Calculated properties

amorphous InGaZnO4, 15 O atoms (those within 4 Å of the defect) at an O vacancy holding one H (charge +1; as H on metal; the missing O was bonded to 1 In, 1 Ga and 1 Zn; nearest metals Ga at 2.0 Å, In at 2.3 Å, Zn at 2.5 Å, Ga at 2.8 Å and Ga at 3.2 Å) / r2SCAN (remark: not checked against measurements; a learned potential made the glass; without the cell's charged background, about 0.2 eV higher per unit of positive charge) / average O 1s XPS binding-energy shift (initial-state approximation, referenced to the same atoms without the defect): 0.17 eV